Computed values

TlTeS(010) surface in P1, triclinic by r2SCAN meta-GGA -> specific surface energy 0.2 J m-2
Sn3Ba in P6_3/mmc, hexagonal by isotropic Eliashberg theory in r²SCAN -> superconducting critical temperature T_c from the isotropic Eliashberg equations 2.6 K